HSE06+D3(BJ) gives Sn3HfSSe7 (space group P3m1) a calculated largest energy gap near the Fermi level of 1.190 eV and a calculated energy gap between occupied and unoccupied states of 1.190 eV.
DD-RSH-CAM gives a S-on-Cl substitution in rhombohedral yttrium oxychloride (site fraction 1/8) (remark: doubtful) a calculated largest energy gap near the Fermi level of 3.252 eV.
hybrid DFT (HSE06) gives Mo substituting for Si in cubic CaSiO3 perovskite (space group Pm-3m) (1 in 8) (remark: doubtful) a calculated largest energy gap near the Fermi level of 1.673 eV.
hybrid DFT (HSE06) predicts that a neutral Te vacancy (next to 4 Cd) in Cd2Hg3Se2Te3 (space group Cm) (30-atom cell) has a calculated largest energy gap near the Fermi level of 0.386 eV and a calculated energy gap between occupied and unoccupied states of 0.386 eV.
hybrid DFT (HSE06) predicts that a W-on-vanadium substitution in calcium metavanadate (space group C2/c) (site fraction 1/8) has a calculated largest energy gap near the Fermi level of 2.364 eV, a calculated energy gap between occupied and unoccupied states of 2.286 eV, a total spin magnetic moment of the cell of 1 μ_B and a largest single-site spin moment (m_max) of 0.736 μ_B.
DD-r²SCANH predicts that Y substituting for Mg in akimotoite (MgSiO3) (space group R-3) (1 in 8) (remark: doubtful: the moment doesn't fit the electron count, so bands are partly filled on this k-mesh) has a calculated largest energy gap near the Fermi level of 8.694 eV, a calculated energy gap between occupied and unoccupied states of 0.000 eV, a total spin magnetic moment of the cell of 0.750 μ_B and a largest single-site spin moment (m_max) of 0.509 μ_B. In experiments on undoped MgSiO3 (enstatite, Pbca), the band gap is 8.8 eV (300 K, normal-incidence specular reflectance).
hybrid DFT (HSE06) predicts that a vanadium-on-Hf substitution in hafnium silicate (space group I41/amd) (12.5% V-doped) has a calculated largest energy gap near the Fermi level of 3.551 eV, a calculated energy gap between occupied and unoccupied states of 3.551 eV, a total spin magnetic moment of the cell of 1 μ_B and a largest single-site spin moment (m_max) of 0.961 μ_B. In the lab, undoped HfSiO4 (amorphous) shows a band gap of 6.0 eV.
DFT (r2SCAN) predicts that CsKAs2P (space group Fmmm) has a calculated largest energy gap near the Fermi level of 0.662 eV and a calculated energy gap between occupied and unoccupied states of 0.662 eV.